crystal	symmetry	case	method	magnetic moment [μB/atom]
Na6CrO5	Cmcm, no. 63	-	PBE+U	0.17
Pr2CdTiO6	Fm-3m	-	r²SCAN	0.40
PtNi5	Pmmm, no. 47	-	GGA-PBE	0.60
MgCr4O8	F-43m, no. 216	(001) plane strained biaxially by +0.5%	GGA-PBE	0.77
Fe4SbB3O10	Cm, no. 8	-	r²SCAN	0.00
CoTeO2F2	C2/c	-	r²SCAN	0.00
Sr2Mn14In3	R-3, no. 148	-	GGA-PBE	0.01
Mn3Co3Sn2	P-4m2	-	rSCAN	1.87
Li4Co3OF8	Cm, no. 8	(100) plane strained biaxially by -2%	GGA-PBEsol	0.56
Fe3CoNi8	Pmmm, no. 47	-	GGA-PBEsol	1.21
V3Se4	C2/m, no. 12	FM	vdW-DF-cx	0.28
KFe2S6	Fd-3m, no. 227	same cell size and shape as KOs2S6	PW91	0.51
IrCo2NiAl4	Pmmm	-	r²SCAN	0.16
Mg4MnCdTl	P-1, no. 2	-	GGA-PBE	0.00
Be12V	I4/mmm	-	LDA (VWN)	0.01
MnO2	Pa-3, no. 205	FM	GGA-PBE	1.00